Calculations on an O atom (bonded to 3 In; to 3 In and 1 Zn without the defect; 2.15 Å from the defect) at interstitial H (charge -1; as a hydroxyl; nearest metals Zn at 2.6 Å, In at 2.6 Å, Zn at 3.0 Å, In at 3.0 Å and In at 3.2 Å) in amorphous In-Ga-Zn oxide (In:Ga:Zn = 5:1:3) with HSE06 on r²SCAN geometries (remark: such values missed their lab check; a learned potential made the glass; it may ionize in a larger cell; metals trap two of the electrons, and in HSE06 such forms are almost never as stable as charge +1; includes a lasting rearrangement of the glass) yield a nuclear quadrupole coupling constant C_Q of ¹⁷O of 3.71 MHz. Calculations on an O atom (bonded to 1 In and 2 Ga at 1.88 to 2.30 Å) in a-InGaZnO (In:Ga:Zn = 4:1:1) (defect-free, quenched sample 1) with r²SCAN with semicore states (remark: such values missed their lab check; a learned potential made the glass) yield a nuclear quadrupole coupling constant C_Q of ¹⁷O of 4.00 MHz.